Computed values

clean Ru(0001), reaction TiCl4 → TiCl3* + Cl*, 1.01 nm² cell | optB88-vdW//r²SCAN+rVV10 (remark: not checked against measurements; other bonds change too) | reaction energy before product desorption, relative to the separated reactants -2.93 eV
the reaction Mo(CH2CHCH2)4* + O* → Mo(CH2CHCH2)3* + CH2CH(CH2)O* on Mo(110) | RPBE//rev-vdW-DF2 (remark: this method puts whole depositions too far uphill) | reaction energy relative to isolated adsorbed species, without coadsorbate interactions -1.53 eV